IrAl (Pm-3m), randomly located nitrogen interstitial defects (N_i), 6.1 defects/100 lattice sites, MLIP-chosen starting site by DFT-PBEsol (remark: the interstitials may not be on their most stable site; many interstitials left their starting site) => change in energy per interstitial (if begun instead on the site that a DFT search chose) -0.08 eV
scandium trialuminide (Pm-3m), randomly located hydrogen interstitial defects (H_i), 2.9 defects per 100 lattice sites, starting position selected by DFT screening by DFT-PBEsol (remark: the interstitials may not be on their most stable site) => change in energy per interstitial (if begun instead on the site that a learned potential chose) 0.05 eV
titanium disilicide (Cmcm), randomly located oxygen interstitial defects (O_i), 6.1 per 100 lattice sites, begun on the site that a later DFT search found by DFT-PBEsol => change in energy per interstitial (if begun instead on the site that a learned potential chose) 0.12 eV